Relaxed structures from a DFT study of these cases:
- a 2-atom Pd cluster on a free monolayer of MoS2, with one top S in 16 missing
- a single Pd adatom on a free monolayer of MoS2, with one top S in 16 missing
- a 3-atom Pd cluster on a free monolayer of MoS2, with one top S in 16 missing
- a 4-atom Pd cluster on a free monolayer of MoS2, with one top S in 16 missing
- a 5-atom Pd cluster on a free monolayer of MoS2, with one top S in 16 missing
- a 6-atom Pd cluster on a free monolayer of MoS2, with one top S in 16 missing

They can include metastable forms and reference structures, such as a clean host or a free molecule. Learned potentials proposed many of the starting structures, and made any amorphous part.

A slab (Mo16Pd5S31, net moment 2 μB), relaxed in r2SCAN+rVV10 with the first atom held:
52
Lattice="12.6927 0 0 -6.3464 10.9922 0 0 0 21.7" pbc="T T F"
S 1.587 0.916 2.052
S 4.751 6.378 2.034
S 7.935 6.386 2.048
S -3.157 9.144 2.048
S 4.771 0.9 2.081
S 7.927 0.9 2.095
S 11.092 0.899 2.081
S -0.013 3.644 2.083
S 6.346 3.645 2.09
S 9.511 3.647 2.09
S 3.172 3.655 2.071
S -1.595 6.391 2.083
S 1.562 6.386 2.064
S -0.003 9.149 2.087
S 6.34 9.141 2.054
S 3.159 9.158 2.062
Mo -0.003 1.808 3.635
Mo 3.185 1.824 3.62
Mo 6.344 1.818 3.65
Mo 9.506 1.819 3.647
Mo -1.595 4.562 3.643
Mo 1.58 4.56 3.63
Mo 4.753 4.57 3.63
Mo 7.926 4.573 3.639
Mo -3.19 7.322 3.625
Mo -0.008 7.312 3.635
Mo 3.167 7.302 3.595
Mo 6.332 7.306 3.568
Mo 4.766 10.038 3.602
Mo -4.753 10.052 3.561
Mo -1.594 10.061 3.638
Mo 1.576 10.06 3.648
S 1.6 0.859 5.149
S 4.75 0.901 5.194
S 7.927 0.898 5.208
S 11.114 0.863 5.179
S -0.002 3.642 5.191
S 3.17 3.652 5.185
S 6.338 3.662 5.195
S 9.508 3.657 5.203
S -1.603 6.403 5.186
S 1.59 6.396 5.175
S 4.77 6.454 5.164
S 7.887 6.457 5.166
S -0.013 9.139 5.198
S 3.212 9.102 5.162
S -3.236 9.156 5.179
Pd 6.374 9.106 5.494
Pd 4.409 8.664 7.117
Pd -4.929 10.598 7.092
Pd 11.599 0.075 7.324
Pd 6.367 9.163 8.696

A slab (Mo16Pd5S31), relaxed in PBEsol with the first atom held:
52
Lattice="12.6927 0 0 -6.3464 10.9922 0 0 0 21.7" pbc="T T F"
S 1.587 0.916 2.052
S 7.911 0.904 2.035
S 11.091 0.916 2.02
S 6.336 3.641 2.028
S 9.512 3.645 2.021
S -1.585 6.392 2.013
S 1.569 6.406 2.012
S 4.722 6.371 1.952
S 7.953 6.365 1.951
S -3.154 9.15 1.981
S 6.318 9.133 1.952
S -0.015 9.164 2.037
S 3.144 9.166 1.989
S 4.74 0.911 2.074
S 3.163 3.635 2.058
S -0.008 3.652 2.054
Mo 6.339 7.283 3.44
Mo -3.189 7.319 3.534
Mo 3.174 7.332 3.537
Mo -4.78 9.993 3.489
Mo 4.747 10.043 3.509
Mo -0.032 1.818 3.586
Mo 3.177 1.826 3.62
Mo 6.344 1.821 3.595
Mo 9.494 1.824 3.577
Mo -1.606 4.574 3.578
Mo 1.581 4.595 3.583
Mo 4.758 4.587 3.566
Mo 7.928 4.573 3.559
Mo -0.011 7.323 3.567
Mo -1.603 10.054 3.597
Mo 1.58 10.065 3.585
S 1.529 0.751 5.07
S 11.058 0.838 5.12
S 7.928 0.901 5.136
S 6.343 3.676 5.119
S 9.502 3.663 5.122
S -1.615 6.419 5.105
S 1.593 6.441 5.107
S 4.802 6.484 5.063
S 7.882 6.463 5.058
S -3.256 9.127 5.11
S -0.005 9.136 5.132
S 3.229 9.145 5.11
S 4.812 0.87 5.193
S -0.005 3.746 5.17
S 3.174 3.756 5.162
Pd 6.316 9.045 5.38
Pd 2.993 1.802 6.446
Pd 0.089 1.849 6.504
Pd -4.842 10.516 6.972
Pd 4.985 10.604 7.003

A slab (Mo16Pd5S31), relaxed in rev-vdW-DF2 with the first atom held:
52
Lattice="12.6927 0 0 -6.3464 10.9922 0 0 0 21.7" pbc="T T F"
S 1.587 0.916 2.052
S 4.73 6.375 1.942
S 7.947 6.37 1.941
S 6.325 9.141 1.946
S 7.912 0.91 2.018
S 11.098 0.918 2.011
S 3.164 3.635 2.049
S 6.337 3.646 2.016
S 9.512 3.648 2.008
S -0.006 3.651 2.043
S -1.585 6.394 1.996
S 1.57 6.405 1.994
S -3.162 9.158 1.971
S -0.016 9.166 2.016
S 3.149 9.169 1.972
S 4.738 0.917 2.063
Mo -3.188 7.321 3.537
Mo 3.174 7.334 3.539
Mo 6.34 7.294 3.455
Mo -4.781 10 3.511
Mo 4.749 10.044 3.518
Mo -0.028 1.819 3.602
Mo 3.176 1.827 3.638
Mo 6.346 1.825 3.6
Mo 9.497 1.825 3.582
Mo -1.605 4.577 3.583
Mo 1.583 4.598 3.589
Mo 4.76 4.59 3.575
Mo 7.928 4.575 3.567
Mo -0.01 7.325 3.569
Mo -1.6 10.057 3.598
Mo 1.58 10.068 3.583
S 1.527 0.756 5.124
S 11.058 0.837 5.148
S 6.344 3.677 5.146
S 9.505 3.664 5.147
S -1.614 6.424 5.127
S 1.594 6.446 5.13
S 4.8 6.487 5.091
S 7.887 6.465 5.086
S -3.242 9.125 5.132
S 3.218 9.145 5.127
S 4.819 0.87 5.215
S 7.932 0.902 5.159
S -0.006 3.752 5.191
S 3.175 3.763 5.188
S -0.003 9.139 5.153
Pd 6.311 9.056 5.43
Pd 3.009 1.816 6.535
Pd 0.077 1.873 6.601
Pd -4.844 10.514 7.084
Pd 4.944 10.614 7.095

A slab (Mo16Pd5S31), relaxed in PBEsol with the first atom held:
52
Lattice="12.6927 0 0 -6.3464 10.9922 0 0 0 21.7" pbc="T T F"
S 1.587 0.916 2.052
S 1.556 6.391 2.045
S 4.757 6.386 2.019
S 7.942 6.394 2.048
S 6.342 9.146 2.049
S -3.165 9.151 2.05
S 4.775 0.909 2.067
S 7.932 0.91 2.089
S 11.089 0.911 2.073
S -0.016 3.651 2.07
S 3.172 3.665 2.052
S 6.352 3.656 2.077
S 9.511 3.652 2.086
S -1.601 6.402 2.077
S -0.003 9.161 2.076
S 3.153 9.174 2.054
Mo -0.005 1.818 3.617
Mo 3.191 1.836 3.597
Mo 6.345 1.829 3.63
Mo 9.507 1.827 3.64
Mo -1.594 4.57 3.626
Mo 1.578 4.568 3.606
Mo 4.753 4.579 3.605
Mo 7.929 4.582 3.626
Mo -3.187 7.331 3.62
Mo -0.008 7.32 3.613
Mo 3.165 7.305 3.565
Mo 6.336 7.313 3.555
Mo 4.768 10.05 3.581
Mo -4.761 10.053 3.56
Mo -1.595 10.072 3.619
Mo 1.571 10.074 3.636
S 1.609 0.877 5.116
S 1.591 6.403 5.141
S 4.765 6.46 5.133
S 7.886 6.465 5.146
S 3.21 9.102 5.121
S 4.751 0.914 5.166
S 7.919 0.912 5.186
S 11.126 0.861 5.161
S 0 3.651 5.163
S 3.174 3.664 5.151
S 6.334 3.673 5.168
S 9.51 3.668 5.181
S -1.596 6.41 5.164
S -0.019 9.146 5.171
S -3.226 9.176 5.167
Pd 6.336 9.098 5.5
Pd 4.252 8.637 7.042
Pd -4.784 10.631 6.972
Pd 5.357 10.954 7.174
Pd 6.455 8.994 8.331

A slab (Mo16Pd5S31), relaxed in rev-vdW-DF2 with the first atom held:
52
Lattice="12.6927 0 0 -6.3464 10.9922 0 0 0 21.7" pbc="T T F"
S 1.587 0.916 2.052
S 4.761 6.396 2.031
S -3.169 9.156 2.045
S 4.77 0.913 2.065
S 7.926 0.912 2.079
S 11.09 0.908 2.07
S -0.012 3.656 2.069
S 3.171 3.668 2.057
S 6.348 3.66 2.076
S 9.508 3.662 2.078
S -1.596 6.404 2.072
S 1.562 6.396 2.051
S 7.928 6.404 2.05
S -0.004 9.159 2.072
S 3.162 9.172 2.058
S 6.341 9.152 2.054
Mo -0.006 1.822 3.632
Mo 3.187 1.837 3.619
Mo 6.343 1.831 3.647
Mo 9.501 1.833 3.645
Mo -1.594 4.573 3.642
Mo 1.579 4.571 3.63
Mo 4.755 4.581 3.628
Mo 7.926 4.588 3.642
Mo -3.187 7.331 3.629
Mo -0.008 7.323 3.634
Mo 3.167 7.308 3.595
Mo 6.336 7.331 3.591
Mo -4.763 10.055 3.584
Mo -1.595 10.073 3.633
Mo 1.571 10.078 3.647
Mo 4.772 10.053 3.61
S 1.601 0.873 5.156
S 4.752 0.913 5.204
S 7.922 0.914 5.218
S 11.112 0.879 5.187
S -0.003 3.651 5.202
S 3.173 3.664 5.195
S 6.337 3.673 5.207
S 9.508 3.669 5.213
S -1.599 6.412 5.199
S 1.588 6.406 5.186
S 4.767 6.454 5.178
S 7.892 6.469 5.188
S 3.204 9.112 5.163
S -3.221 9.164 5.192
S -0.017 9.152 5.207
Pd 6.347 9.136 5.582
Pd 4.214 8.667 7.144
Pd -4.853 10.769 7.132
Pd 11.62 0.031 7.27
Pd 6.382 9.114 8.52

A slab (Mo16Pd6S31), relaxed in r2SCAN+rVV10 with the first atom held:
53
Lattice="12.6927 0 0 -6.3464 10.9922 0 0 0 21.7" pbc="T T F"
S 1.587 0.916 2.052
S 11.066 0.934 2.016
S 4.729 6.359 2.049
S 3.108 9.133 2.015
S 6.309 9.146 2.007
S 4.745 0.887 2.144
S 7.897 0.902 2.103
S 3.171 3.629 2.106
S 6.336 3.639 2.144
S 9.483 3.65 2.123
S -0.018 3.652 2.074
S -1.609 6.389 2.112
S 1.557 6.381 2.073
S 7.907 6.369 2.104
S -0.036 9.146 2.122
S -3.179 9.152 2.105
Mo 4.715 10.067 3.51
Mo -0.019 1.8 3.607
Mo 9.509 1.797 3.644
Mo 1.573 4.553 3.638
Mo 3.161 7.308 3.606
Mo 6.279 7.339 3.568
Mo -4.834 10.075 3.569
Mo 1.582 10.05 3.643
Mo 3.146 1.81 3.675
Mo 6.325 1.81 3.687
Mo -1.593 4.546 3.655
Mo 7.909 4.55 3.692
Mo 4.735 4.561 3.672
Mo -3.206 7.312 3.651
Mo -0.004 7.298 3.654
Mo -1.601 10.06 3.691
S 11.129 0.812 5.143
S 3.244 9.139 5.143
S 1.512 0.843 5.188
S 7.935 0.879 5.212
S 0 3.614 5.186
S 9.58 3.589 5.246
S 3.137 3.651 5.22
S -1.552 6.358 5.239
S 1.599 6.385 5.185
S 4.755 6.46 5.185
S 7.818 6.503 5.181
S 0.067 9.092 5.244
S -3.335 9.162 5.179
S 4.734 0.943 5.281
S 6.279 3.623 5.28
Pd 6.228 9.19 5.473
Pd 8.034 4.748 6.605
Pd -1.707 9.859 6.604
Pd -3.142 7.286 6.709
Pd 6.839 7.203 7.142
Pd -4.432 9.688 7.13

A slab (Mo16Pd6S31), relaxed in r2SCAN+rVV10 with the first atom held:
53
Lattice="12.6927 0 0 -6.3464 10.9922 0 0 0 21.7" pbc="T T F"
S 1.587 0.916 2.052
S 4.763 0.885 2.124
S 7.935 0.877 2.127
S 11.083 0.882 2.079
S 3.167 3.644 2.087
S 6.325 3.619 2.085
S 9.524 3.614 2.095
S -0.005 3.651 2.076
S -1.561 6.377 2.062
S 1.577 6.398 2.091
S 4.742 6.385 2.086
S 7.894 6.37 2.063
S 6.321 9.135 2.083
S -3.165 9.163 2.078
S 0.001 9.158 2.137
S 3.156 9.153 2.095
Mo -0.01 1.81 3.621
Mo 3.162 1.819 3.65
Mo 7.917 4.528 3.622
Mo -1.586 4.557 3.641
Mo 1.579 4.56 3.643
Mo -3.173 7.275 3.582
Mo 3.164 7.314 3.646
Mo 6.312 7.319 3.617
Mo 4.769 10.045 3.627
Mo -4.799 10.082 3.588
Mo 6.346 1.815 3.667
Mo 9.525 1.797 3.67
Mo 4.749 4.55 3.65
Mo -0.002 7.304 3.657
Mo 1.598 10.049 3.694
Mo -1.59 10.062 3.678
S 7.933 6.379 5.136
S -3.307 9.07 5.134
S 11.151 0.848 5.197
S 1.548 0.879 5.178
S 7.937 0.899 5.234
S -0.005 3.635 5.189
S 3.156 3.646 5.204
S 6.341 3.651 5.208
S 9.526 3.657 5.228
S -1.607 6.388 5.184
S 1.581 6.386 5.203
S 4.732 6.398 5.211
S 3.246 9.124 5.218
S 4.748 0.959 5.254
S 0.023 9.107 5.271
Pd 6.416 9.16 5.571
Pd -1.907 9.985 6.616
Pd 6.422 6.732 6.83
Pd 8.842 5.421 6.969
Pd -3.961 8.112 7.108
Pd -4.61 10.684 7.08

A slab (Mo16Pd6S31), relaxed in r2SCAN+rVV10 with the first atom held:
53
Lattice="12.6927 0 0 -6.3464 10.9922 0 0 0 21.7" pbc="T T F"
S 1.587 0.916 2.052
S -1.569 6.37 2.049
S -3.159 9.172 2.027
S 6.328 9.172 2.049
S 4.757 0.907 2.096
S 7.928 0.894 2.109
S 11.08 0.893 2.072
S -0.015 3.639 2.085
S 3.178 3.645 2.137
S 9.496 3.628 2.11
S 1.586 6.384 2.114
S 4.736 6.37 2.123
S 7.918 6.369 2.056
S 0.005 9.147 2.082
S 3.16 9.129 2.095
S 6.321 3.636 2.153
Mo -0.014 1.794 3.628
Mo -1.601 4.555 3.644
Mo -3.155 7.329 3.564
Mo -0.021 7.307 3.634
Mo 6.352 7.361 3.583
Mo -4.768 10.069 3.57
Mo -1.589 10.062 3.631
Mo 4.76 10.06 3.612
Mo 3.154 1.793 3.659
Mo 6.338 1.788 3.673
Mo 9.52 1.8 3.667
Mo 1.555 4.542 3.66
Mo 4.749 4.547 3.706
Mo 7.931 4.543 3.665
Mo 3.156 7.317 3.669
Mo 1.583 10.056 3.655
S 7.94 6.514 5.104
S 1.531 0.825 5.178
S 11.143 0.842 5.198
S 4.739 0.874 5.213
S 7.935 0.877 5.223
S -0.035 3.616 5.197
S 9.536 3.635 5.24
S -1.619 6.405 5.17
S 1.492 6.352 5.236
S 4.841 6.502 5.2
S -3.226 9.145 5.152
S -0.014 9.133 5.194
S 3.211 9.192 5.23
S 3.075 3.59 5.261
S 6.364 3.57 5.293
Pd 6.395 9.13 5.541
Pd 4.69 4.652 6.617
Pd 3.188 7.156 6.643
Pd 7.628 5.063 6.759
Pd -4.306 7.827 6.916
Pd 5.802 7.121 7.243

A slab (Mo16Pd6S31), relaxed in r2SCAN+rVV10 with the first atom held:
53
Lattice="12.6927 0 0 -6.3464 10.9922 0 0 0 21.7" pbc="T T F"
S 1.587 0.916 2.052
S 11.048 0.917 2.03
S -0.017 3.692 2.047
S 4.756 0.897 2.149
S 7.9 0.912 2.099
S 3.172 3.661 2.094
S 6.327 3.661 2.105
S 9.487 3.665 2.082
S -1.606 6.419 2.115
S 1.571 6.409 2.079
S 4.75 6.398 2.064
S 7.926 6.409 2.094
S 6.305 9.137 2.053
S -3.171 9.155 2.128
S -0.033 9.17 2.14
S 3.129 9.159 2.051
Mo -0.047 1.84 3.566
Mo 9.491 1.83 3.634
Mo -1.6 4.564 3.633
Mo 1.574 4.575 3.635
Mo 3.17 7.33 3.622
Mo 6.317 7.327 3.609
Mo -4.833 10.065 3.59
Mo 4.726 10.068 3.572
Mo 3.164 1.847 3.651
Mo 6.343 1.839 3.673
Mo 4.744 4.591 3.657
Mo 7.91 4.579 3.653
Mo -3.199 7.311 3.671
Mo 0.005 7.314 3.659
Mo -1.6 10.077 3.71
Mo 1.585 10.073 3.661
S 1.472 0.879 5.109
S 7.934 0.913 5.216
S 11.108 0.871 5.155
S -0.016 3.634 5.167
S 3.149 3.686 5.222
S 6.332 3.679 5.219
S 9.508 3.66 5.195
S -1.524 6.348 5.236
S 1.605 6.398 5.192
S 7.84 6.418 5.228
S 4.761 6.472 5.192
S 3.236 9.149 5.178
S -3.343 9.173 5.209
S 4.771 0.978 5.291
S 0.067 9.106 5.262
Pd 6.303 9.206 5.536
Pd -3.074 7.391 6.632
Pd -1.67 9.971 6.612
Pd 2.843 1.225 6.833
Pd 0.095 0.57 6.914
Pd -4.376 9.635 7.267

A slab (Mo16Pd6S31, net moment 2 μB), relaxed in r2SCAN+rVV10 with the first atom held:
53
Lattice="12.6927 0 0 -6.3464 10.9922 0 0 0 21.7" pbc="T T F"
S 1.587 0.916 2.052
S 11.071 0.911 2.03
S 7.927 6.356 2.029
S 6.332 9.133 2.032
S 4.74 0.886 2.116
S 7.898 0.886 2.098
S 3.156 3.631 2.105
S 6.32 3.619 2.098
S 9.502 3.635 2.074
S -0.008 3.658 2.075
S -1.58 6.382 2.076
S 1.573 6.387 2.105
S 4.721 6.362 2.065
S -3.156 9.134 2.053
S -0.021 9.136 2.107
S 3.125 9.125 2.066
Mo 6.336 7.288 3.548
Mo 4.736 10.061 3.548
Mo -0.028 1.808 3.602
Mo 9.499 1.807 3.629
Mo 7.916 4.546 3.628
Mo -1.603 4.553 3.633
Mo -3.193 7.289 3.603
Mo -4.771 10.052 3.554
Mo 3.152 1.806 3.663
Mo 6.325 1.801 3.669
Mo 4.744 4.545 3.654
Mo 1.572 4.553 3.655
Mo -0.015 7.302 3.657
Mo 3.169 7.307 3.651
Mo -1.604 10.044 3.665
Mo 1.564 10.053 3.657
S 1.502 0.836 5.168
S 4.733 0.883 5.224
S 7.929 0.892 5.209
S 11.108 0.853 5.152
S -0.026 3.623 5.185
S 3.154 3.638 5.219
S 6.338 3.645 5.208
S 9.503 3.636 5.188
S -1.62 6.384 5.186
S 1.58 6.389 5.208
S 4.805 6.427 5.182
S 7.895 6.416 5.152
S -3.27 9.1 5.169
S -0.016 9.13 5.22
S 3.225 9.163 5.182
Pd 6.342 9.139 5.39
Pd 5.71 7.279 7.164
Pd -4.454 8.747 7.161
Pd 4.415 9.522 7.164
Pd -5.753 10.982 7.158
Pd 6.322 9.128 8.896

A slab (Mo16Pd6S31), relaxed in PBEsol with the first atom held:
53
Lattice="12.6927 0 0 -6.3464 10.9922 0 0 0 21.7" pbc="T T F"
S 1.587 0.916 2.052
S 11.028 0.904 2.018
S -0.024 3.696 2.047
S 3.121 9.139 2.049
S 6.283 9.11 2.041
S 7.892 0.901 2.091
S 3.165 3.638 2.125
S 6.314 3.661 2.112
S 9.475 3.661 2.081
S -1.617 6.411 2.117
S 1.566 6.388 2.088
S 4.742 6.375 2.079
S 7.914 6.401 2.101
S -3.167 9.141 2.118
S -0.032 9.154 2.132
S 4.745 0.897 2.157
Mo -0.071 1.835 3.542
Mo 9.481 1.821 3.619
Mo -1.612 4.557 3.627
Mo 1.563 4.561 3.644
Mo 7.903 4.572 3.649
Mo 3.162 7.315 3.622
Mo 6.307 7.317 3.611
Mo -4.85 10.044 3.553
Mo 1.582 10.06 3.648
Mo 4.716 10.057 3.558
Mo 3.153 1.827 3.672
Mo 6.346 1.835 3.663
Mo 4.734 4.577 3.672
Mo -3.206 7.303 3.665
Mo -0.002 7.3 3.653
Mo -1.591 10.067 3.694
S 1.408 0.838 5.068
S 11.096 0.863 5.13
S 7.934 0.901 5.194
S -0.035 3.618 5.152
S 9.499 3.647 5.177
S 6.333 3.669 5.211
S -1.536 6.343 5.227
S 1.594 6.389 5.184
S 7.83 6.411 5.224
S 4.751 6.465 5.189
S 0.074 9.09 5.246
S 3.23 9.141 5.159
S -3.344 9.193 5.158
S 4.816 0.96 5.28
S 3.132 3.677 5.25
Pd 6.307 9.217 5.519
Pd -1.649 9.976 6.539
Pd 2.904 1.429 6.58
Pd -3.117 7.427 6.553
Pd 0.072 0.598 6.865
Pd -4.318 9.786 7.157

A slab (Mo16Pd6S31), relaxed in rev-vdW-DF2 with the first atom held:
53
Lattice="12.6927 0 0 -6.3464 10.9922 0 0 0 21.7" pbc="T T F"
S 1.587 0.916 2.052
S 11.047 0.92 2.024
S -0.017 3.697 2.039
S 6.305 9.14 2.049
S 3.129 9.164 2.047
S 4.754 0.9 2.146
S 7.899 0.917 2.093
S 3.172 3.664 2.09
S 6.327 3.666 2.1
S 9.485 3.669 2.075
S -1.609 6.426 2.11
S 1.571 6.414 2.073
S 4.751 6.404 2.062
S 7.926 6.416 2.094
S -3.172 9.159 2.133
S -0.035 9.177 2.135
Mo -0.048 1.846 3.571
Mo 9.491 1.835 3.64
Mo -1.601 4.568 3.636
Mo 1.573 4.58 3.64
Mo 3.169 7.334 3.63
Mo 6.317 7.333 3.62
Mo -4.838 10.066 3.605
Mo 4.727 10.073 3.58
Mo 6.344 1.845 3.679
Mo 3.162 1.851 3.661
Mo 4.743 4.595 3.664
Mo 7.91 4.583 3.66
Mo -3.198 7.314 3.687
Mo 0.006 7.319 3.664
Mo -1.599 10.082 3.724
Mo 1.585 10.079 3.667
S 1.467 0.885 5.128
S 7.935 0.919 5.233
S 11.112 0.878 5.171
S -0.018 3.64 5.182
S 3.146 3.692 5.241
S 6.332 3.684 5.237
S 9.509 3.664 5.212
S 1.604 6.402 5.21
S 7.838 6.42 5.249
S 4.759 6.475 5.212
S -3.343 9.18 5.232
S 3.235 9.155 5.196
S 4.773 0.987 5.307
S -1.519 6.349 5.251
S 0.072 9.108 5.28
Pd 6.297 9.209 5.57
Pd -1.656 9.982 6.648
Pd -3.072 7.38 6.669
Pd 2.851 1.248 6.865
Pd 0.078 0.582 6.96
Pd -4.375 9.642 7.312

A slab (Mo16Pd6S31), relaxed in PBEsol with the first atom held:
53
Lattice="12.6927 0 0 -6.3464 10.9922 0 0 0 21.7" pbc="T T F"
S 1.587 0.916 2.052
S 11.062 0.91 2.023
S 7.923 6.345 2.023
S 6.328 9.129 2.024
S 4.729 0.877 2.125
S 7.887 0.877 2.101
S 3.155 3.622 2.115
S 6.308 3.612 2.101
S 9.495 3.629 2.069
S -0.007 3.657 2.071
S -1.578 6.378 2.071
S 1.573 6.383 2.111
S 4.711 6.351 2.068
S -3.155 9.129 2.052
S -0.028 9.134 2.115
S 3.114 9.117 2.068
Mo 6.334 7.28 3.532
Mo -4.775 10.047 3.539
Mo 4.73 10.058 3.533
Mo -0.037 1.806 3.588
Mo 9.492 1.802 3.618
Mo -1.606 4.548 3.618
Mo 7.911 4.54 3.618
Mo -3.196 7.278 3.589
Mo 3.144 1.797 3.669
Mo 6.318 1.795 3.664
Mo 1.568 4.548 3.652
Mo 4.74 4.54 3.657
Mo -0.019 7.297 3.652
Mo 3.169 7.305 3.652
Mo -1.613 10.037 3.668
Mo 1.56 10.047 3.657
S 11.101 0.847 5.132
S 7.888 6.41 5.131
S 1.476 0.822 5.15
S 4.73 0.878 5.216
S 7.925 0.891 5.195
S -0.035 3.617 5.166
S 3.149 3.632 5.21
S 6.339 3.638 5.195
S 9.5 3.632 5.167
S -1.627 6.374 5.166
S 1.576 6.385 5.195
S 4.816 6.431 5.171
S -3.292 9.08 5.151
S -0.022 9.123 5.21
S 3.236 9.168 5.171
Pd 6.341 9.136 5.368
Pd 5.718 7.271 7.113
Pd -4.448 8.74 7.112
Pd 4.414 9.529 7.113
Pd -5.749 10.984 7.111
Pd 6.324 9.126 8.804

A slab (Mo16Pd6S31), relaxed in rev-vdW-DF2 with the first atom held:
53
Lattice="12.6927 0 0 -6.3464 10.9922 0 0 0 21.7" pbc="T T F"
S 1.587 0.916 2.052
S 11.07 0.912 2.022
S 7.924 6.362 2.022
S 6.331 9.137 2.028
S 4.733 0.886 2.116
S 7.891 0.885 2.092
S 3.157 3.631 2.107
S 6.311 3.622 2.092
S 9.501 3.639 2.062
S -0.005 3.663 2.068
S -1.578 6.388 2.068
S 1.577 6.392 2.106
S 4.72 6.364 2.064
S -3.161 9.139 2.052
S -0.024 9.141 2.107
S 3.124 9.128 2.065
Mo -0.031 1.814 3.606
Mo 9.495 1.81 3.628
Mo 7.914 4.548 3.628
Mo -1.603 4.556 3.634
Mo -3.193 7.289 3.607
Mo 6.336 7.293 3.558
Mo -4.777 10.052 3.568
Mo 4.737 10.064 3.558
Mo 3.149 1.806 3.679
Mo 6.322 1.804 3.675
Mo 4.743 4.549 3.668
Mo 1.572 4.557 3.666
Mo -0.015 7.306 3.666
Mo 3.172 7.313 3.665
Mo -1.609 10.047 3.679
Mo 1.563 10.056 3.668
S 1.488 0.837 5.189
S 4.734 0.887 5.248
S 7.928 0.9 5.226
S 11.101 0.863 5.164
S -0.03 3.627 5.202
S 3.153 3.641 5.242
S 6.342 3.647 5.226
S 9.501 3.639 5.2
S -1.622 6.383 5.202
S 1.58 6.394 5.23
S 4.813 6.434 5.206
S 7.896 6.413 5.164
S -3.279 9.093 5.189
S -0.018 9.133 5.242
S 3.232 9.174 5.206
Pd 6.338 9.141 5.434
Pd 0.609 0.017 7.207
Pd 5.701 7.259 7.213
Pd -4.428 8.748 7.208
Pd 4.389 9.529 7.213
Pd 6.325 9.133 8.924
